Calculations on BaRu2Sn2 in I4/mmm, tetragonal with HSE06 hybrid DFT (remark: without LO-TO splitting) yield a maximum zone-center phonon frequency (no LO-TO splitting) of 247 cm-1.

Calculations on Y2SeH4 in R-3m (on the lattice of Y2SH4) with r2SCAN+D3(BJ) (remark: without LO-TO splitting) yield a maximum zone-center phonon frequency (no LO-TO splitting) of 1288 cm-1.

With PET-MAD-S 1.6 (machine-learned potential), we obtain for MoV4Zr in F-43m, cubic a cell volume per atom of 15 Å³ per atom.

Calculations on manganese(II) oxide (MnO) in R3m, rhombohedral (on the lattice of CoO) with r2SCAN meta-GGA yield a net magnetization of 0.0 μB per atom.

With DFT (PBEsol), we obtain for Mg4Pd2SnGe in P-6m2 a cell volume per atom of 19 Å³ per atom.

With PET-OMat-S (machine-learned potential), we obtain for cadmium diarsenide (CdAs2) in I4_122, tetragonal (-4.5% biaxial strain in the (110) plane) a lowest zone-center optical phonon frequency (negative if imaginary) of 41.43 cm-1.

Calculations on HfSe2SnTe2 in P-3m1, trigonal with rVV10 yield a cell volume per atom of 30 Å³ per atom.

With DFT (PBEsol), we obtain for LiNaS in P4/nmm, tetragonal an electron band mass of 0.31 m₀.

With SevenNet-0+D3(BJ) (machine-learned potential), we obtain for SbSe3Si in R-3, rhombohedral (remark: without LO-TO splitting) a maximum zone-center phonon frequency (no LO-TO splitting) of 483 cm-1.

With r2SCAN meta-GGA, we obtain for KO2Sc in P4/nmm, tetragonal a cell volume per atom of 17 Å³ per atom.

With PBEsol+D3, we obtain for AsOF in P-1 a cell volume per atom of 14 Å³ per atom.

Calculations on Cu3Mg in I4/mmm, tetragonal with DFT (PBEsol) yield a 300 K lattice-scattering resistivity in the basal plane of 3.348 μΩ cm, a c-axis resistivity due to electron-phonon scattering at 300 K of 3.215 μΩ cm, a λ_e-ph of 0.195 and a conduction-electron mean free path at 300 K of 23.20 nm.